With ωB97M-V/SMD//B3LYP-D4, we obtain for the third transition state in the aqueous cleavage of the Si-Si bond of SiF3-Si(SiH3)2GeH3 (a cluster model of SiGe) by F⁻ (3 further explicit waters, etchant at 1 mol/L, associative path; at this point: Si-Si breaks) (remark: the vibrations don't confirm a saddle) a Wiberg bond index of the Si–Si bond to the leaving group of 0.06, an IAO atomic charge at the Si centre of 2.05 e and an IAO-derived partial atomic charge on the Si being displaced of -0.48 e. Calculations on the first transition state in the aqueous cleavage of the Si-Si bond of SiH3-SiH3 (a cluster model of silicon) by OH⁻ (6 further explicit waters, etchant at 1 mol/L, associative path; at this point: Si-O forms and H transfer) with ωB97M-V/SMD//B3LYP-D4 yield a Wiberg bond index of the Si–Si bond to the leaving group of 0.99, an IAO atomic charge at the Si centre of 0.45 e, an IAO-derived partial atomic charge on the Si being displaced of 0.36 e and a Si-O Wiberg bond order (forming bond) of 0.18. Calculations on the intermediate in the aqueous cleavage of the Si-Si bond of SiH2(SiH3)-SiH3 (a cluster model of silicon) by HF2⁻ (1 further explicit water, etchant at 1 mol/L, associative path; at this point: adduct) with ωB97M-V/SMD//B3LYP-D4 yield a Wiberg bond index of the Si–Si bond to the leaving group of 0.98, an IAO atomic charge at the Si centre of 0.37 e, an IAO-derived partial atomic charge on the Si being displaced of 0.36 e and a bond order (Wiberg) of the new Si–F linkage of 0.22. Calculations on TS2 for aqueous cleavage of the Si-Si bond of Si(SiH$_{3}$)(OH)$_{2}$-SiH$_{3}$ (silicon cluster model) by OH⁻ (no further explicit waters, etchant at 1 mol/L, associative path; at this point: Si-Si breaks) with ωB97M-V/SMD//B3LYP-D4 yield a Wiberg bond index of the Si–Si bond to the leaving group of 0.34, an IAO atomic charge at the Si centre of 1.42 e and an IAO-derived partial atomic charge on the Si being displaced of -0.16 e. Calculations on the intermediate in aqueous H$_{2}$O$_{2}$ oxidation of the Si-Si bond of SiH(SiH$_{3}$)$_{2}$-SiH$_{3}$, a silicon cluster model (2 further explicit waters, etchant at 1 mol/L, multistep oxidation; at this point: with the bond whole) with ωB97M-V/SMD//B3LYP-D4 yield a Wiberg bond index of the Si–Si bond to the leaving group of 0.88, an IAO atomic charge at the Si centre of -0.02 e and an IAO-derived partial atomic charge on the Si being displaced of 0.56 e. With ωB97M-V/SMD//B3LYP-D4, we obtain for the second transition state in the aqueous oxidation of the Si-Si bond of SiH(OH)2-SiH3 (a cluster model of silicon) by H2O2 with HF (3 further explicit waters, etchant at 1 mol/L, its parts already together, multistep oxidation; at this point: Si-O forms, Si-Si breaks, O-O breaks and 2 H transfers) a Wiberg bond index of the Si–Si bond to the leaving group of 0.68, an IAO atomic charge at the Si centre of 1.33 e and an IAO-derived partial atomic charge on the Si being displaced of 0.29 e. With ωB97M-V/SMD//B3LYP-D4, we obtain for the first intermediate in the aqueous cleavage of the Si-Si bond of SiHF2-SiH3 (a cluster model of silicon) by water (helped by NH3) (3 further explicit waters, etchant at 1 mol/L, associative path; at this point: adduct) a Wiberg bond index of the Si–Si bond to the leaving group of 0.91, an IAO atomic charge at the Si centre of 1.31 e, an IAO-derived partial atomic charge on the Si being displaced of 0.27 e and a bond order (Wiberg) of the new Si–O linkage of 0.68. With ωB97M-V/SMD//B3LYP-D4, we obtain for the second intermediate in the aqueous cleavage of the Si-Si bond of Si(OH)F-Si on an edge of a ten-atom cage cut from silicon and capped with H, as on a (100) face (a cluster model of silicon) by acid hydrolysis with H3O⁺ (3 further explicit waters, etchant at 1 mol/L, associative path; at this point: adduct) a Wiberg bond index of the Si–Si bond to the leaving group of 0.77, an IAO atomic charge at the Si centre of 1.27 e and an IAO-derived partial atomic charge on the Si being displaced of -0.13 e. Calculations on the second transition state in the aqueous oxidation of the Si-Si bond of Si(OSiH3)(SiH3)(OH)-SiH3 (a cluster model of silicon with oxygen) by peracetic acid (3 further explicit waters, etchant at 1 mol/L, multistep oxidation; at this point: Si-O forms, Si-Si breaks and O-O breaks) with ωB97M-V/SMD//B3LYP-D4 yield a Wiberg bond index of the Si–Si bond to the leaving group of 0.73, an IAO atomic charge at the Si centre of 1.19 e and an IAO-derived partial atomic charge on the Si being displaced of 0.32 e. With ωB97M-V/SMD//B3LYP-D4, we obtain for the reaction intermediate for oxidation of the Si-Si bond in SiH(SiH$_{3}$)$_{2}$-SiH$_{3}$ (silicon cluster) by aqueous HO$_{2}$⁻ (2 further explicit waters, etchant at 1 mol/L, multistep oxidation; at this point: with the bond whole) a Wiberg bond index of the Si–Si bond to the leaving group of 0.89, an IAO atomic charge at the Si centre of -0.04 e and an IAO-derived partial atomic charge on the Si being displaced of 0.58 e. With ωB97M-V/SMD//B3LYP-D4, we obtain for the reaction intermediate for oxidation of the Si-Si bond in SiH$_{2}$(SiH$_{3}$)-SiH$_{3}$ (silicon cluster) by aqueous HO$_{2}$⁻ (4 further explicit waters, etchant at 1 mol/L, multistep oxidation; at this point: with the bond whole) a Wiberg bond index of the Si–Si bond to the leaving group of 0.92, an IAO atomic charge at the Si centre of 0.14 e and an IAO-derived partial atomic charge on the Si being displaced of 0.53 e. With ωB97M-V/SMD//B3LYP-D4, we obtain for TS1 for NH$_{2}$O⁻-induced cleavage of the Si-Si bond of the Si cluster model Si(SiH$_{3}$)$_{3}$-SiH$_{3}$ in water (3 further explicit waters, etchant at 1 mol/L, associative path; at this point: Si-O forms) a Wiberg bond index of the Si–Si bond to the leaving group of 0.98, an IAO atomic charge at the Si centre of -0.01 e, an IAO-derived partial atomic charge on the Si being displaced of 0.40 e and a Si-O Wiberg bond order (forming bond) of 0.15.